Calculated properties

| Compound | Case | Theory | Remark | Result |
|---|---|---|---|---|
| bare bixbyite In2O3(111) | C atom (bonded to 2 H, N and C; C-N 1.46 Å, C-C 1.53 Å; one of 3 alike) of intact adsorbed Hf(NEtMe)4, coverage 0.56 per nm² | HSE06 ΔSCF on r2SCAN+rVV10 geometries | its lab check passed, but had no case like this | core-level C 1s binding energy (from the vacuum level of the adsorbate-free surface, calibrated to one measured line) 290.83 eV |
| clean monoclinic ZrO₂(-111) surface | C atom (bonded to H, N and 2 C; one of 2 alike) of intact adsorbed SiH3(NiPr2), θ = 0.75 nm⁻² | HSE06 ΔSCF on r2SCAN+rVV10 geometries | its lab check passed, but had no case like this | core-level C 1s binding energy (from the vacuum level of the adsorbate-free surface, calibrated to one measured line) 290.31 eV |
| pristine Rh(111) | C atom (in CH2O; bonded to 2 H and O, and to Rh of the surface) of the adsorbed product of the step OMe* → H2C=O* + H* (earlier: OMe is adsorbed alone), θ = 1.01 nm⁻² | r2SCAN ΔSCF on r2SCAN+rVV10 geometries | the product may have lower forms | core-level C 1s binding energy (from the Fermi level, calibrated to one measured line) 284.43 eV |
| clean 4H-SiC (11-20) | surface C atom (bonded to 3 Si, and to Ga of the adsorbate; level with the adsorbate-free surface's top heavy atom) beside reacted GaMe3 (split into C2H6Ga (on C) and CH3 (on Si)), θ = 0.93 nm⁻² | PBEsol ΔSCF on r2SCAN+rVV10 geometries | its lab check passed, but had no case like this; other products may be lower | core-level C 1s binding energy (from the vacuum level of the adsorbate-free surface, calibrated to one measured line) 288.39 eV; core-level C 1s binding-energy shift (relative to the substrate's own line) 0.29 eV |
| SiO₂ (amorphous, dried, strained and exposed Si, free OH: 1.4/nm²) | C atom (bonded to 3 H and N; one of 6 alike) of intact adsorbed ZrCp(NMe2)3, θ = 0.69 nm⁻² | PBEsol ΔSCF on r2SCAN+rVV10 geometries | its lab check passed, but had no case like this; one small patch, and a learned potential made the glass; the surface is metastable, as it has a lower form; partly dissociated, with a bond stretched by over 18%; at best metastable, as a reacted form is lower | core-level C 1s binding energy (from the vacuum level of the adsorbate-free surface, calibrated to one measured line) 291.63 eV |
| TiN(111) with a complete NH monolayer at the would-be N positions | C atom (bonded to O, and to N of the surface) of intact adsorbed CO, θ = 1.08 nm⁻² | RPBE ΔSCF on r2SCAN+rVV10 geometries | its lab check passed, but had no case like this; an idealized termination; a bond of the surface opens | core-level C 1s binding energy (from the Fermi level, calibrated to one measured line) 287.62 eV |
| bare Cu₂O (111) substrate | C atom (in C11H19O2; bonded to O and 2 C; one of 2 alike) of reacted 2,2,6,6-tetramethyl-3,5-heptanedione (enol) (split into C11H19O2 (on Cu) and H (on O)), θ = 0.81 nm⁻² | r2SCAN ΔSCF on r2SCAN+rVV10 geometries | its lab check passed, but had no case like this; another termination may be more stable; the surface is metastable, as it has a lower form; includes a rearrangement of the slab; other products may be lower; less sure, as electrons probably drifted into a level that the hole pulls down | core-level C 1s binding energy (from the vacuum level of the adsorbate-free surface, calibrated to one measured line) 291.61 eV |
| pristine β-Si₃N₄(0001) | C atom (bonded to 2 H and C, and to N of the surface) of intact adsorbed C2H4, θ = 0.67 nm⁻² | PBEsol ΔSCF on r2SCAN+rVV10 geometries | its lab check passed, but had no case like this; the surface is metastable, as it has a lower form | core-level C 1s binding energy (from the vacuum level of the adsorbate-free surface, calibrated to one measured line) 291.43 eV |